First-principles data

Calculations on hexagonal InCu (P6<sub>3</sub>/mmc) (external pressure of 10 GPa) with SOGGA yield an atomic volume of 17 Å3/atom.

With r2SCAN, we obtain for KCo2P2 (I4/mmm) (remark: without LO-TO splitting) a maximum zone-center phonon frequency (no LO-TO splitting) of 400 cm⁻¹.

With HSE06, we obtain for tetragonal LaPt<sub>5</sub>P (P4/mmm) a near-Fermi-level density of states (DOS, window half-width ≈ 0.2 eV) of 0.338 states/eV per atom.

With PBEsol, we obtain for tetragonal HfTi<sub>3</sub>Mo<sub>2</sub>Pt<sub>2</sub> (I4mm) (under biaxial strain of +2.4% in the (110) plane) a near-Fermi-level density of states (DOS, window half-width ≈ 0.2 eV) of 0.640 states/eV per atom, an energy difference ΔE with respect to the unstrained lattice of 14.31 meV/atom and a ⟨σ<sub>∥</sub>⟩ (tension positive) of 6.101 GPa.

With PBEsol, we obtain for Cu2CdHfSe2Te2 (Fmm2) a conduction-band effective mass of 0.58 m_e.

Calculations on rhombohedral CdHg<sub>2</sub>S<sub>2</sub>Se (R3m) with PET-OMAD-S (machine-learned potential) yield an atomic volume of 26 Å3/atom.

With r2SCAN, we obtain for hexagonal cobalt monosulfide (P6<sub>3</sub>/mmc) (at the lattice parameters of TaS) a mean nearest-neighbour (NN) spacing of 2.514 Å and a mean Co-site bond distance (CN = 6) of 2.514 Å.

Calculations on GaBNP (P3m1) (-2.4% biaxial strain in the (0001) plane) with PBEsol yield a reciprocal of the direction-averaged inverse hole effective mass of 0.393 m_e, an energy difference ΔE with respect to the unstrained lattice of 19.02 meV/atom and a ⟨σ<sub>∥</sub>⟩ (tension positive) of -11.20 GPa.

Calculations on tetragonal Mg<sub>3</sub>Pt<sub>2</sub>Au (P4/mmm) with LDA yield a theoretical bandgap energy of 0.0 eV.

Calculations on tetragonal BaSrCu<sub>2</sub>S<sub>2</sub>F<sub>2</sub> (P4mm) with r2SCAN+D4 yield an atomic volume of 18 Å3/atom.

With r2SCAN, we obtain for orthorhombic Al<sub>2</sub>PSb (Pmc2<sub>1</sub>) (under biaxial strain of +1% in the (001) plane) a unit-cell edge length a of 4.142 Å, a cell parameter along the b axis of 7.187 Å, a unit-cell parameter c of 6.724 Å, a crystal density of 3.430 g/cm^3, a mean nearest-neighbour (NN) spacing of 2.466 Å and a smallest first-neighbour distance of aluminum of 2.391 Å.

With rev-vdW-DF2, we obtain for CuAl4 (R-3m) (on the lattice of AgAl4) a theoretical bandgap energy of 0.0 eV.

With HSE12s, we obtain for orthorhombic zinc monoarsenide (uniaxial strain ∥ [010]: -2.4%) a theoretical minimum vertical band gap of 1.423 eV.

With PBEsol, we obtain for TiCoPtAl (F222) (remark: doubtful: the average over energy may be far from the value at the Fermi level itself, and can even change the other way) a near-Fermi-level density of states (DOS, window half-width ≈ 0.4 eV) of 0.661 states/eV per atom.

With r2SCAN, we obtain for rhombohedral Sc<sub>2</sub>SbAsO<sub>6</sub> (R3m) (remark: without LO-TO splitting) a maximum zone-center phonon frequency (no LO-TO splitting) of 762 cm⁻¹.

Calculations on Hg3Mg3Se5Te (P3m1) with CAM-B3LYP yield an atomic volume of 29 Å3/atom.